m-zirconia, Hf–F complex (Hf<sub>Zr</sub>–F<sub>O</sub>), charge 0, spin 1/2, on the O site with 3 Zr at a mean 2.09 Å, about C1 symmetry, nucleus: Zr with 7 O at 2.04 to 2.28 Å, 3.37 Å from the atom with the most spin by r²SCAN on HSE06 geometries (remark: not checked against measurements) → quadrupole coupling eQVzz/h of ⁹¹Zr -20.9 MHz
Int-1 of the acidic (H<sub>3</sub>O⁺) hydrolysis of Si–O in the SiO<sub>2</sub> model cluster Si(OH)<sub>2</sub>F–OSi(OH)<sub>3</sub> (aqueous), 4 further explicit waters, etchant at 1 mol/L, associative path; at this point: adduct by B3LYP-D4/C-PCM (remark: a structure keeps a stray imaginary mode) → Si-O distance (bond to the leaving group) 1.649 Å
reaction Rh(hfac)(CO)2* → Rh(CO)2* + hfac* on Rh(211) precovered with 4.5 Si per nm², 1.78 nm² cell, hfac: hexafluoroacetylacetonate by rev-vdW-DF2 (remark: this method missed its lab check on clean surfaces' barriers; DFT didn't follow the whole path; it binds differently on the clean surface; the clean surface's value is doubtful) → energy of the transition state less that on the clean surface, both relative to the gas 0.42 eV
solid Y(hfac)3(C4H6N2)2 (C4H6N2 has SMILES Cn1ccnc1), hypothetical C2/c molecular crystal with the packing of its Dy counterpart, primitive cell with Z = 2, disorder represented by an ordered model by rev-vdW-DF2 (remark: this method missed its lab check on differences between like compounds; probably too high, as the crystal has no thermal expansion or disorder; a very soft mode may overstate the entropy and pressure) → sublimation entropy at 298 K and 1 bar 347 J/(mol K)
Si–Si bond rupture in aqueous medium with NH<sub>2</sub>O⁻ as the etching species (silicon represented by the cluster SiHF<sub>2</sub>–SiH<sub>3</sub>), 3 additional explicit H₂O, etchant at 1 mol L⁻¹, associative reaction path by PBE0-D3(BJ)/SMD//B3LYP-D4 (remark: this method missed its lab check; the change with temperature is unreliable) → log10 of the Eyring rate per bond in s⁻¹ (80 °C, 1 mol/L of etchant) 5.2
Si–C bond scission in Si(OH)<sub>3</sub>-CH<sub>3</sub>, a molecular model of low-k organosilicate glass, via acidic hydrolysis with H<sub>3</sub>O⁺ in water, 2 extra explicit H2O, [etchant] = 1 M, dissociative mechanism by ωB97M-V/SMD//B3LYP-D4 (remark: this method missed its lab check; probably too high, as the hydronium must stay beside the bond) → Gibbs energy barrier at 25 °C (largest rise from the reactants or any minimum reached first) 164.0 kJ/mol, log10 of the Eyring rate per bond in s⁻¹ (25 °C, 1 mol/L of etchant) -15.9, log10 of the second-order Eyring rate constant per bond in L mol⁻¹ s⁻¹ (25 °C, dilute limit) -15.9
zincblende zinc sulfide [F-43m, no. 216], Zn-site Mo (Mo<sub>Zn</sub>) by r²SCAN with HSE06 band edges (remark: less sure for a partly filled d or f shell; a charge may not be stable; the host's gap may be too narrow) → transition level above valence band (0/-2) 3.36 eV, transition level below conduction band (0/-2) 0.02 eV
GaN(0001), with NH2 on three in four of the top Ga atoms and NH3 on the rest, after replacing 8.6 NH2 per nm² by Br, reaction NH2(surface) + HBr(g) → Br(surface) + NH3(g), 1.05 nm² cell by r²SCAN+rVV10 (remark: not checked against measurements; a rebuilt layer, which a real surface needn't reach; the polar slab has an unscreened field) → mean reaction energy (from zero up to this coverage) -0.63 eV
reaction [CH3][N]1[SiH]2[N]([CH3])[C]12[CH3]* → [CH3][N]1[Si]2[N]([CH3])[C]12[CH3]* + H* on Ni/Si-terminated NiSi(010) (axes b < a < c) by rev-vdW-DF2 (remark: it probably has a faster way to split) → Si-H distance in the transition state (breaking bond) 2.02 Å, magnitude of the transition state's imaginary frequency (rigid slab) 320 cm-1, net Bader charge on the adsorbate in the transition state 0.16 e, zero-point correction to the forward barrier -0.07 eV
beta-silicon nitride, N-site H (H<sub>N</sub>), Wyckoff 2c N site on the threefold axis, charge state -2, H displaced off the site like an interstitial next to a vacancy, without free-carrier scattering, defect density 1×10^20 cm^-3, averaged over directions by r²SCAN + T-matrix and Boltzmann transport (remark: this method missed its lab check on dopants that give free carriers; the defect's scattering is probably a little low; this method makes the pure crystal's conductivity far too high) → lattice thermal conductivity at 300 K (with only the defect's force-constant change) 84.8 W/(m K)
bixbyite In2O3 [Ia-3], Mo on In's site next to Si on In's site, charge +2, C1 symmetry, local vibrational mode: the 4th highest of 4 found about its light atoms by r²SCAN (remark: its lab check passed, but had no case like this) → isotope shift of the harmonic wavenumber (³⁰Si in place of ²⁸Si at the defect's Si) -4.9 cm-1
near-interface Si dangling bond backed by three Si, SiO<sub>2</sub> on Si(001), model 3, 0.8 Å into the Si from interface 2, total charge 0, reaction: Si• + HCl → Si-Cl + H by RPBE (remark: one path at one site in one model; the released atom ends up bonded, not free; may include a change elsewhere in the stack; not checked against measurements) → reverse barrier 1.02 eV
amorphous In-Ga oxide (In:Ga = 1:5), Ga atom (bonded to 5 O at 1.84 to 2.05 Å), defect-free, quenched sample 3 by r²SCAN (remark: such values missed their lab check; a learned potential made the glass) → quadrupole coupling C_Q of ⁷¹Ga -19.4 MHz, field-gradient asymmetry η 0.88
Si(001)-(2×1):Br, neutral Al atom on Si's site, 2.36 nm² surface cell by rev-vdW-DF2//r²SCAN+rVV10 (remark: r2SCAN+rVV10 missed its lab check) → segregation energy from the ninth atomic layer to the top atomic layer (negative if favourable) -0.72 eV, segregation energy from the ninth atomic layer to the second atomic layer (negative if favourable) -0.04 eV, segregation energy from the ninth atomic layer to the third atomic layer (between the dimer rows) (negative if favourable) -0.22 eV, segregation energy from the ninth atomic layer to the third atomic layer (under a dimer row) (negative if favourable) 0.10 eV, segregation energy from the ninth atomic layer to the fourth atomic layer (between the dimer rows) (negative if favourable) -0.15 eV, segregation energy from the ninth atomic layer to the fourth atomic layer (under a dimer row) (negative if favourable) 0.08 eV
bare Pd(111), ordered monolayer of the carboxylic acid C9H18O2 (R-COOH → RCOO* + ½ H2, R = octyl), 4.36 molecules per nm², 2 per cell by r²SCAN+rVV10 on rev-vdW-DF2 geometries (remark: not checked against measurements; r2SCAN+rVV10's magnetism here may be an artefact) → reaction energy per molecule (from the uncoated surface and the gas, negative if favourable) -1.06 eV, work function of the uncoated surface 5.34 eV
baddeleyite-type hafnium oxide, W–Si complex (W<sub>Hf</sub>–Si<sub>Hf</sub>), charge +2, atom: Si with 4 O at 1.64 to 1.72 Å, part of the defect by r²SCAN → Bader charge of Si (ground state) 3.16 e
Zn cluster with 2 atoms on Mo(110), lowest total energy among the structures sampled, no cluster-surface reaction by r²SCAN+rVV10 (remark: this method missed its lab check) → binding energy per atom against isolated adatoms (positive if bound) 0.11 eV, energy to detach one atom as an isolated adatom 0.22 eV, energy per atom relative to the bulk metal -0.33 eV, binding energy per atom against free atoms (positive if bound) 2.02 eV
chlorinated α-Al2O3(0001), with 5.1 terminal Cl and 5.1 bridging OH per nm², reaction O-H* + WF6 → O-WF5* + HF (first ligand exchange), 1.37 nm² cell by RPBE//r²SCAN+rVV10 (remark: not checked against measurements) → reaction energy (from the separated reactants to the separated products, at the best site found) 3.40 eV
amorphous In-Ga-Zn oxide (In:Ga:Zn = 3:2:1), O atom (bonded to 2 In and 1 Ga at 1.82 to 2.22 Å), defect-free, quenched sample 7 by HSE06 on r²SCAN geometries (remark: such values missed their lab check; a learned potential made the glass; the sign means little, as η is near 1) → quadrupole coupling C_Q of ¹⁷O -5.16 MHz
am-Ga<sub>2</sub>O<sub>3</sub>, O atom (bonded to 3 Ga; to 4 Ga without the defect; 2.61 Å from the defect) at interstitial H (charge -1; as H on metal; nearest metals Ga at 1.5 Å, Ga at 2.5 Å, Ga at 2.8 Å, Ga at 3.0 Å and Ga at 3.2 Å) by HSE06 on r²SCAN geometries (remark: such values missed their lab check; a learned potential made the glass; usually not the lowest form at this charge; includes a lasting rearrangement of the glass) → quadrupole coupling C_Q of ¹⁷O 5.30 MHz
breaking of the In-N bond in a cluster model of InN, InF<sub>2</sub>(H<sub>2</sub>O)-NHIn(OH)<sub>2</sub>(H<sub>2</sub>O), on reaction with OH⁻ in the aqueous phase, hydrolytic pathway, 1 M etchant, 3 added explicit waters by ωB97M-V/C-PCM//B3LYP-D4 (remark: this method missed its lab check; includes the metal's uptake of water; the metal may hold too few waters; forms with a further bridge, which can be much lower, were left out) → Gibbs energy of the reactant complex relative to the separated reactants (25 °C) -105.6 kJ/mol, Gibbs energy of the transition state relative to the separated reactants (In-N breaks, 25 °C) -52.1 kJ/mol, Gibbs energy of the product complex relative to the separated reactants (25 °C) -120.9 kJ/mol
Pca21 La:HfO<sub>2</sub> (12.5% La on the cation sublattice, 3.12% compensating V_O on the O sublattice, dopants filling adjacent (001) cation planes in sequence), stress-free Hf<sub>28</sub>La<sub>4</sub>O<sub>62</sub> supercell, lowest-barrier unconstrained polarization reversal pathway found in 32 f.u. by GGA-PBEsol (remark: not checked against measurements; the polar phase is strongly distorted) → switching barrier 94.4 meV per formula unit
a-Al<sub>2</sub>O<sub>3</sub>/β-Ga<sub>2</sub>O<sub>3</sub>(-201), O atom (bonded to 3 Ga at 1.83 to 1.93 Å; 5.0 Å from the defect's centre; 5.7 Å into the β-Ga2O3 from the interface) at an O vacancy with added 2 H (charge +2; 2.4 Å into the β-Ga2O3 from the interface) in a stack by PBEsol ΔSCF on HSE06 geometries (remark: atoms' shifts narrowly missed their lab check; one small model of the interface; the glass has partly ordered) → core-level O 1s binding-energy shift (relative to the same atom without the defect) 0.43 eV, initial-state part of the O 1s shift (relative to the same atom without the defect) 0.44 eV, final-state (screening) part of the O 1s shift (relative to the same atom without the defect) -0.01 eV
gas-phase reaction Cu(nacnac)(PH3) → Cu(nacnac) + PH3, nacnac: N,N'-dimethyl-2,4-pentanediiminato by a collision-limit estimate on CCSD(T)//PBE0-D3(BJ) (remark: not checked against measurements) → log10 of an upper bound on the high-pressure rate constant in s⁻¹ (200 °C) 6.3, log10 of an upper bound on the high-pressure rate constant in s⁻¹ (300 °C) 8.3, log10 of an upper bound on the high-pressure rate constant in s⁻¹ (400 °C) 9.6
a-In-Zn-O (cation ratio In:Zn = 1:1), Zn atom (bonded to 4 O; 3.41 Å from the defect) at interstitial H (charge -1; as H on metal; nearest metals In at 1.8 Å, In at 1.9 Å, Zn at 2.9 Å, Zn at 3.0 Å and Zn at 3.2 Å) by LAK on r²SCAN geometries (remark: such values missed their lab check; a learned potential made the glass; usually not the lowest form at this charge) → quadrupole coupling C_Q of ⁶⁷Zn 24.1 MHz
aluminum-doped cubic-phase ZnS (F-43m) (Al on 3.12% of Zn sites, 8.0×10²⁰ Al atoms per cm³), without spin-orbit coupling, periodic arrangement of neutral dopant atoms, undoped bulk r2SCAN cell dimensions by r²SCAN (remark: not checked against measurements) → Fermi level above the conduction band edge (undoped host with as many electrons in rigid bands) 1.010 eV, density of states at the Fermi level (undoped host with as many electrons in rigid bands) 2.2e+21 per eV per cm³
clean GaAs(001)-c(4×4)β, strained by +3.0% in its plane, neutral Sb atom on As's site, 1.35 nm² cell by ωB97M-V//r²SCAN+rVV10 (remark: r2SCAN+rVV10 missed its lab check) → segregation energy from the eighth atomic layer to the top atomic layer (negative if favourable) -0.71 eV, segregation energy from the eighth atomic layer to the second atomic layer (a fourfold site next to two anions) (negative if favourable) -0.31 eV, segregation energy from the eighth atomic layer to the second atomic layer (a threefold site next to one anion) (negative if favourable) -0.42 eV, segregation energy from the eighth atomic layer to the fourth atomic layer (negative if favourable) -0.21 eV, segregation energy from the eighth atomic layer to the sixth atomic layer (negative if favourable) 0.04 eV
Mo(CO)6/GaAs(110) adsorption system with a bare substrate, non-dissociative adsorption, θ = 0.74 nm⁻² by RPBE-D3//r²SCAN+rVV10 (remark: the same calculation in r2SCAN+rVV10 missed its lab check) → adsorption energy (negative if bound) -0.44 eV
the gas-phase abstraction Ta(CH3O)5 + H → Ta(CH3O)4(HCHO) + H2 by ωB97X-D3(BJ) → reaction entropy at 298 K and 1 bar 23.6 J/(mol K), zero-point contribution to the reaction enthalpy -11.7 kJ/mol
homogeneous gas reaction in which WH(O)F<sub>3</sub> and AlH<sub>3</sub> swap ligands to yield WH<sub>2</sub>(O)F<sub>2</sub> and AlH<sub>2</sub>F by transition-state theory with Eckart tunneling on PBE0-D3(BJ)//ωB97X-D3(BJ) (ωB97X-V for some structures) (remark: not checked against measurements; in ωB97M-V at 300 °C it's limited by collisions, so only an upper bound; overstated, as the saddle lies below the reactants; the pair may be trapped as a complex) → log10 of the rate constant in cm³ molecule⁻¹ s⁻¹ (100 °C, high-pressure limit) -9.4, log10 of the rate constant in cm³ molecule⁻¹ s⁻¹ (200 °C, high-pressure limit) -9.3, log10 of the rate constant in cm³ molecule⁻¹ s⁻¹ (300 °C, high-pressure limit) -9.3, log10 of the rate constant in cm³ molecule⁻¹ s⁻¹ (400 °C, high-pressure limit) -9.2
lone Cl atom on monolayer h-BN (free-standing) with an SW (5-7-7-5) defect, lower-side approach, landing configuration, relaxed defect asymmetric between its two faces, one called upper by HSE06-D3(BJ) on r²SCAN+rVV10 geometries (remark: bonds of the sheet break open; new bonds form within the sheet; the atom heals the defect) → net spin moment 1 μB, computed gap between the filled and empty levels at Γ (in a periodic sheet of 72 atoms) 1.72 eV
GeSe<sub>2</sub> in non-crystalline form, one Kr atom, at the bottleneck of one simulation cell, centered 2.23 Å from the nearest atom of the unperturbed glass, shortest guest–host contact Kr···Se 3.14 Å by transition-state theory on r²SCAN+rVV10 (remark: not checked against measurements; a learned potential made the glass; uncertain by an order of magnitude or more; a real film may be far more permeable) → log10 of the permeability in mol/(m s Pa) (that cell's, dilute gas, 25 °C) -33.7, log10 of the permeability in mol/(m s Pa) (that cell's, dilute gas, 200 °C) -26.5, log10 of the permeability in mol/(m s Pa) (that cell's, dilute gas, 400 °C) -22.8